Calculated properties

crystal	case	method	remark	result
AlN(0001) with a mixed 3:1 NH<sub>2</sub>:NH<sub>3</sub> termination, one group on every top Al atom	reaction N-H* + SiMe3(NMe2) → N-SiMe3* + HNMe2 (SiMe3(NMe2) = (dimethylamino)trimethylsilane), 1.00 nm² cell	r2SCAN+rVV10	the polar slab has an unscreened field	length of the new Si-N bond in the product 1.82 Å
α-cristobalite SiO<sub>2</sub>(101) with single silanols (one OH per surface Si) at 4.9 per nm²	reaction O-Si(SiCl3)Cl2* + NH3 → O-Si(SiCl3)Cl(NH2)* + HCl (co-reactant's ligand exchange; following O-H* + Si2Cl6 → O-Si(SiCl3)Cl2* + HCl; the grafted Si is bonded to one O of the surface; SiCl3 = trichlorosilyl), 1.63 nm² cell	r2SCAN+rVV10	-	length of the new Si-N bond in the product 1.72 Å; length of the new H-O bond in the product 0.99 Å
(0001)-oriented 4H-SiC whose topmost Si atoms each carry one chemisorbed H	reaction Si-H* + SiMe3(NMe2) → Si-NMe2* + SiHMe3 (SiMe3(NMe2) = (dimethylamino)trimethylsilane), 0.98 nm² cell	r2SCAN+rVV10	on the hexagonally stacked one of this polytype's two terraces	length of the new Si-N bond in the product 1.73 Å
β-Si3N4(0001) with 6.0 NH2 and 6.0 NH per nm²	reaction N-H* + N-SiH(NMe2)2* → (N)2SiH(NMe2)* + HNMe2 (later ligand exchange; following N-H* + SiH(NMe2)3 → N-SiH(NMe2)2* + HNMe2; the grafted Si is bonded to one NH of the surface), 1.50 nm² cell	r2SCAN+rVV10	may be largely strain	length of the new Si-N bond in the product 1.77 Å
Si(100)-(2×1) with H-Si-Si-H surface dimers (one H per dimer atom)	reaction Si-H* + SiH3(NSi2H6) → Si-NSi2H6* + SiH4, 1.18 nm² cell	r2SCAN+rVV10	-	length of the new Si-N bond in the product 1.75 Å